Calculated properties

* K3AuSe2 (space group R-3c, rhombohedral), at 300 kelvin: r2SCAN+rVV10 frequency at which the normalised accumulated lattice thermal conductivity reaches 50% 24 cm-1, frequency at which the normalised accumulated lattice thermal conductivity reaches 90% 66 cm-1
* Pb3P4O13 (space group P-1, triclinic), at 300 kelvin: r2SCAN frequency at which the normalised accumulated lattice thermal conductivity reaches 50% 30 cm-1, frequency at which the normalised accumulated lattice thermal conductivity reaches 90% 415 cm-1
* CdGeN2 (cadmium germanium nitride) (space group Pna21, orthorhombic), at 300 kelvin: r2SCAN frequency at which the normalised accumulated lattice thermal conductivity reaches 50% 48 cm-1, frequency at which the normalised accumulated lattice thermal conductivity reaches 90% 93 cm-1
* Ca2LaNbO6 (space group R3, rhombohedral), at 300 kelvin: r2SCAN frequency at which the normalised accumulated lattice thermal conductivity reaches 50% 47 cm-1, frequency at which the normalised accumulated lattice thermal conductivity reaches 90% 154 cm-1
* SrLa2ZrO6 (space group R3, rhombohedral), at 300 kelvin: r2SCAN frequency at which the normalised accumulated lattice thermal conductivity reaches 50% 46 cm-1, frequency at which the normalised accumulated lattice thermal conductivity reaches 90% 111 cm-1
* SrAl4S7 (space group Pmn21), at 600 K: r2SCAN frequency at which the normalised accumulated lattice thermal conductivity reaches 50% 89 cm-1, frequency at which the normalised accumulated lattice thermal conductivity reaches 90% 433 cm-1
* CuNi2(PO4)2 (space group P21/c, monoclinic), at 600 kelvin: r2SCAN+U frequency at which the normalised accumulated lattice thermal conductivity reaches 50% 70 cm-1, frequency at which the normalised accumulated lattice thermal conductivity reaches 90% 173 cm-1
* Ba3(AsO4)2 (space group R-3m), at 300 K: r2SCAN frequency at which the normalised accumulated lattice thermal conductivity reaches 50% 53 cm-1, frequency at which the normalised accumulated lattice thermal conductivity reaches 90% 205 cm-1
* O3-potassium chromite, at 300 kelvin: r2SCAN+U frequency at which the normalised accumulated lattice thermal conductivity reaches 50% 144 cm-1, frequency at which the normalised accumulated lattice thermal conductivity reaches 90% 285 cm-1
* kyawthuite (bismuth antimonate), at 300 kelvin: r2SCAN frequency at which the normalised accumulated lattice thermal conductivity reaches 50% 49 cm-1, frequency at which the normalised accumulated lattice thermal conductivity reaches 90% 310 cm-1
* Sr2(CN2)Cl2 (space group C2/m, monoclinic), at 600 kelvin: r2SCAN frequency at which the normalised accumulated lattice thermal conductivity reaches 50% 57 cm-1, frequency at which the normalised accumulated lattice thermal conductivity reaches 90% 124 cm-1
* andalusite (Al2SiO5), at 300 kelvin: r2SCAN frequency at which the normalised accumulated lattice thermal conductivity reaches 50% 94 cm-1, frequency at which the normalised accumulated lattice thermal conductivity reaches 90% 276 cm-1
* NdYb3S6 (space group P21/m, monoclinic), at 600 kelvin: r2SCAN+rVV10 frequency at which the normalised accumulated lattice thermal conductivity reaches 50% 42 cm-1, frequency at which the normalised accumulated lattice thermal conductivity reaches 90% 96 cm-1
* Ba2TeF2 (space group I4/mmm, tetragonal), at 600 kelvin: r2SCAN+rVV10 frequency at which the normalised accumulated lattice thermal conductivity reaches 50% 50 cm-1, frequency at which the normalised accumulated lattice thermal conductivity reaches 90% 104 cm-1
* FePS (space group P21/c, monoclinic), at 600 kelvin: r2SCAN frequency at which the normalised accumulated lattice thermal conductivity reaches 50% 182 cm-1, frequency at which the normalised accumulated lattice thermal conductivity reaches 90% 291 cm-1
* ZnInAlSe4 (space group I-4, tetragonal), at 300 kelvin: r2SCAN+rVV10 frequency at which the normalised accumulated lattice thermal conductivity reaches 50% 37 cm-1, frequency at which the normalised accumulated lattice thermal conductivity reaches 90% 65 cm-1